Computed values

| formula | space group | system | functional | remark | result |
|---|---|---|---|---|---|
| monoclinic HfO2 | - | Al–Si complex (Al_{Hf}–Si_{Hf}), charge -1, C1 symmetry, local vibrational mode: the 3rd highest of 3 | HSE06 at r2SCAN's lattice | its lab check passed, but had no case like this; may lie within the host's longitudinal optical band | harm. freq. 868 cm-1 |
| reaction SiF* → F* + Si* on Ni/Si-terminated NiSi(010) (axes b < a < c) | - | - | rev-vdW-DF2 | not checked against measurements | reaction energy with each species adsorbed separately 0.03 eV |
| CH3C(CH3)O/Ni(111) | - | - | optB88-vdW//rev-vdW-DF2 | the same calculation in rev-vdW-DF2 missed its lab check on binding energies | ΔG of adsorption at 200 °C and a pressure of 10 Pa, harmonic adsorbate model 0.55 eV; ΔG of adsorption at 300 °C and a pressure of 10 Pa, harmonic adsorbate model 0.83 eV; ΔG of adsorption at 400 °C and a pressure of 10 Pa, harmonic adsorbate model 1.11 eV |
| clean W(110) surface | - | reaction Hf(OiPr)4 → C12H27HfO4* + H* (by C-H scission; Hf(OiPr)4 = tetraisopropoxohafnium) at a full inhibitor layer of butanethiol (bound by BuSH → C4H9* + S* + ½ H2; 2.7 per nm²), less one molecule per cell,, supercell area of 1.48 nm² | r2SCAN+rVV10 | an unconfirmed saddle; the inhibitors move aside, over an unknown barrier | net Bader charge of the reacting W atom at the TS 0.24 e; net Bader charge of the reacting C atom at the TS -0.23 e; net Bader charge of the reacting H atom at the TS -0.13 e |
| gas-phase dissociation SiMe2Br2⁻ → SiMeBr2⁻ + CH3 | - | - | ωB97M-V//ωB97X-D3(BJ) | not checked against measurements | dissociation energy at 0 K 1.71 eV |
| DEZn adsorbed on clean Pd(111) | - | coverage 0.95 per nm², reacted: split into ZnC2H5 (on Pd) and C2H5 (on Pd), 1 Zn-C bond opened | rev-vdW-DF2 | the same calculation in r2SCAN+rVV10 missed its lab check | energy change on reactive adsorption of the gas-phase molecule (negative if exothermic) -2.40 eV |
| Ir(111)-(2×2)-O (θ = 1/4, fcc sites) | - | reacted CF2 (split into CF (on Ir and O) and F (on Ir)), θ = 0.98 nm⁻² | r2SCAN on r2SCAN+rVV10 geometries | other products may be lower | work function Φ of the adsorbate/substrate system 6.16 eV |
| In-Ga-Zn oxide (amorphous, 2:1:1 metal atomic ratio) | - | In atom (bonded to 4 O and 1 H; to 6 O without the defect; 2.10 Å from the defect) at an O vacancy holding one H (charge +1; as H on metal; the missing O was bonded to 2 In and 1 Ga; nearest metals In at 2.1 Å, In at 2.4 Å, Zn at 2.6 Å, Ga at 2.7 Å and Zn at 3.1 Å) | DFT (r2SCAN) | such values missed their lab check, which had only other elements; a learned potential made the glass | nuclear quadrupole interaction constant C_Q(¹¹⁵In) -202 MHz; quadrupole asymmetry parameter η 0.40 |
| amorphous InGaZnO4 | - | In atom (bonded to 5 O; to 6 O without the defect; 2.34 Å from the defect) at an O vacancy holding one H (charge +1; as H on metal; the missing O was bonded to 3 In and 1 Ga; nearest metals In at 2.1 Å, In at 2.2 Å, Ga at 2.3 Å, In at 2.3 Å and Ga at 3.3 Å) | DFT (r2SCAN) | not checked against measurements; a learned potential made the glass; without the cell's charged background, about 0.2 eV higher per unit of positive charge; with the core hole its sign may differ | initial-state In 1s binding energy relative to the average for indium in the defect-free film 0.74 eV; initial-state indium 1s core-electron binding energy minus that of the same atom without the defect 0.33 eV |
| model ruthenium native oxide, disordered RuO2 on Ru(0001), OH density 3.8 per nm² | - | reaction O-[C3H9Si]* + Ru(EtCp)2 → O-Ru(EtCp)* + [C3H9Si]EtCp (Ru(EtCp)2 = bis(ethylcyclopentadienyl)ruthenium) at a full inhibitor layer of (dimethylamino)trimethylsilane (bound by SiMe3(NMe2) + H* → SiC3H9* + C2H7N; 2.5 per nm²), supercell area of 1.57 nm² | optB88-vdW//r2SCAN+rVV10 | not checked against measurements; from a constrained structure, not a true saddle; its electronic state is in doubt; one patch of a glass that a learned potential made | transition-state energy relative to the separated reactants 3.45 eV; energy barrier with respect to the adsorbed state 4.39 eV |
| reaction C5H6* → C5H5* + H* on the Ru(0001) surface | - | - | harmonic transition-state theory on rev-vdW-DF2 | this method missed its lab check on barriers | log₁₀ of the forward rate constant kf (s⁻¹) at 200 °C 11.5; log₁₀ of the forward rate constant kf (s⁻¹) at 300 °C 11.9; log₁₀ of the forward rate constant kf (s⁻¹) at 400 °C 12.1; 300 °C reverse rate constant per site at unit coverages, log10(k/s⁻¹) 4.4; log10 of the fraction of gas-phase collisions with the surface that lead to reaction at 300 °C 0.0 |
| Os | P63/mmc | free-standing 0.86 nm thick (0001) film, 4 atomic layers | PBEsol on rescaled r2SCAN geometries | - | DOS at EF 0.737 states/(eV atom) |
| Al(N(CH3)2)Cl adsorbed on Al/Sc-terminated Al3Sc(111) | - | - | rev-vdW-DF2 | - | adsorbate net charge from Bader charge analysis -0.41 e; ΔΦ (after minus before adsorption) at one adsorbate per 1.16 nm² 0.08 eV; highest harmonic vibrational frequency of the adsorbate 2975 cm-1 |
| N_O in amorphous In-Ga oxide (In:Ga = 1:5) | - | charge +1, as N bonded to an O, with O bonded to Ga at 1.85 Å, and N bonded to Ga at 1.93 Å, Ga at 1.93 Å, In at 2.28 Å | DFT (r2SCAN) | a learned potential made the glass | R_O-N 1.470 angstrom; highest harmonic vibrational frequency of the defect atoms (host fixed) 900 cm-1; Bader charge on that O atom -0.86 e; Bader charge on that N atom -0.92 e |
| a free-standing (100) film of 6 cation layers cut from monoclinic (P21/c) Hf0.5Zr0.5O2 | - | Hf and Zr in alternate planes, 2×1 cell, bare | r2SCAN+rVV10 | the same calculation in HSE06 missed its lab check; the k-mesh can miss a band edge | ionization energy from the bulk VBM averaged over both surfaces 7.83 eV |
| elementary step Mo(NH)I3* + H* → Mo(NH)I2* + HI* on β-Mo2N(001) with mixed Mo/N termination | - | - | harmonic transition-state theory on r2SCAN+rVV10//rev-vdW-DF2 | the same calculation in rev-vdW-DF2 missed its lab check on barriers; the program warned about an electronic state; close to its periodic image, so may depend on the cell's size; only an estimate, as no saddle converged | base-10 logarithm of the per-site forward rate constant in s⁻¹ at 200 °C and unit coverages -13.4; base-10 logarithm of the per-site forward rate constant in s⁻¹ at 300 °C and unit coverages -8.8; base-10 logarithm of the per-site forward rate constant in s⁻¹ at 400 °C and unit coverages -5.5; 300 °C reverse rate constant per site at unit coverages, log10(k/s⁻¹) 6.4 |